Simulation summary

DD-r2SCAN gives the carbon–hydrogen complex (C_O–H_i) in monoclinic HfO2 (O site with Hf coordination number 4 and average bond distance 2.20 Å, supercell moment 1 μB for charge 0, 0 μB for charge -1, metastable atomic arrangement for charge 0) (remark: one charge is never the lowest (negative U); the host also self-traps holes; such barriers missed their lab check, and real ones can be far lower) an Eb,p (classical, CC diagram, q = -1 before capture) of 1.20 eV and a hole capture barrier from Marcus theory (initial charge state -1) of 0.95 eV.
DD-r2SCAN predicts that gold in an interstitial position (Au_i) in beta-Si3N4 (spin magnetic moments of 1 and 0 μB in charge states 0 and -1, respectively) (remark: such barriers missed their lab check, and real ones can be far lower) has a classical e⁻ capture barrier (CCD curve crossing, q_initial = 0) of 1.17 eV and a nonradiative electron capture barrier in the Marcus approximation, charge state 0 before capture of 1.09 eV.
HSE predicts that boron on the carbon site (B_C) in 4H-SiC in P63mc (C_k site, net magnetic moment 1 μB when the charge is 0 and 0 μB when it is -1) (remark: from an extrapolated curve; such barriers missed their lab check, and real ones can be far lower) has an Eb,p (classical, CC diagram, q = -1 before capture) of 0.08 eV.
DD-r2SCAN predicts that a tin-vacancy complex (Sn_Si–V_Si) in c-Si (spin magnetic moments of 2 and 1 μB in charge states 0 and -1, respectively) (remark: it has rearranged away from the named sites; the spin is unsure; such barriers missed their lab check, and real ones can be far lower) has a classical e⁻ capture barrier (CCD curve crossing, q_initial = 0) of 2.24 eV, a nonradiative electron capture barrier in the Marcus approximation, charge state 0 before capture of 0.94 eV and a hole capture barrier from Marcus theory (initial charge state -1) of 2.20 eV.
HSE predicts that sulfur on the oxygen site (S_O) in monoclinic ZrO2 (oxygen site having 3 zirconium neighbours, mean distance 2.09 Å, excess of spin-up over spin-down worth 1 μB at charge +1 and 0 μB at charge 0) (remark: it has rearranged away from the named sites; one charge is never the lowest (negative U); such barriers missed their lab check, and real ones can be far lower) has a classical e⁻ capture barrier (CCD curve crossing, q_initial = +1) of 0.81 eV and a nonradiative electron capture barrier in the Marcus approximation, charge state +1 before capture of 1.20 eV.
r²SCAN gives copper on the hafnium site (Cu_Hf) in HfZrO4 in Pc (overall spin moment 3 μB when the defect charge is +2, 4 μB when it is +1, metastable arrangement when it is +2) (remark: the same atoms are lower as another defect; may be a broken-symmetry spin state; one charge is never the lowest (negative U); the spin is unsure; one charge would lose its carrier to a band; the host also self-traps holes; from an extrapolated curve; such barriers missed their lab check, and real ones can be far lower) an Eb,p (classical, CC diagram, q = +1 before capture) of 0.24 eV and a hole capture barrier from Marcus theory (initial charge state +1) of 0.24 eV.
HISS predicts that fluorine on the oxygen site (F_O) in alpha-quartz SiO2 in P3221 (overall spin moment 1 μB when the defect charge is 0, 0 μB when it is -1, metastable arrangement when it is -1) (remark: one charge is never the lowest (negative U); such barriers missed their lab check, and real ones can be far lower) has a classical e⁻ capture barrier (CCD curve crossing, q_initial = 0) of 0.02 eV and a nonradiative electron capture barrier in the Marcus approximation, charge state 0 before capture of 0.02 eV.
r²SCAN predicts that K on Ga's site in wurtzite GaN in P63mc (net spin 1 μB at charge -1 and 0 μB at charge -2) (remark: such barriers missed their lab check, and real ones can be far lower) has a classical e⁻ capture barrier (CCD curve crossing, q_initial = -1) of 0.15 eV, a nonradiative electron capture barrier in the Marcus approximation, charge state -1 before capture of 0.34 eV and a hole capture barrier from Marcus theory (initial charge state -2) of 0.26 eV.
HSE gives carbon in an interstitial position (C_i) in β-Ga2O3 (overall spin moment 1 μB when the defect charge is +3, 0 μB when it is +2, metastable arrangement when it is +2) (remark: one charge is never the lowest (negative U); a lower electronic state was found; one vibration describes it poorly; such barriers missed their lab check, and real ones can be far lower) a classical e⁻ capture barrier (CCD curve crossing, q_initial = +3) of 0.00 eV and a nonradiative electron capture barrier in the Marcus approximation, charge state +3 before capture of 0.00 eV.
DD-r2SCAN predicts that the magnesium–vacancy complex (Mg_Zn–V_O) in InGaZnO4 in P2/m (cation-ordered cell, O site with 3 In + 1 Zn neighbours and average bond length 2.12 Å, M = 0 μB at charge +2, M = 1 μB at charge +1) (remark: one charge is never the lowest (negative U); the pair isn't bound at some charges; such barriers missed their lab check, and real ones can be far lower) has an Eb,p (classical, CC diagram, q = +1 before capture) of 1.17 eV.
r²SCAN gives ruthenium in an interstitial position (Ru_i) in α-Al2O3 in R-3c (spin magnetic moments of 2 and 1 μB in charge states 0 and -1, respectively) (remark: the spin is unsure; a lower electronic state was found; one charge is never the lowest (negative U); one vibration describes it poorly; from an extrapolated curve; such barriers missed their lab check, and real ones can be far lower) a classical e⁻ capture barrier (CCD curve crossing, q_initial = 0) of 0.72 eV, a nonradiative electron capture barrier in the Marcus approximation, charge state 0 before capture of 0.20 eV and a hole capture barrier from Marcus theory (initial charge state -1) of 0.82 eV.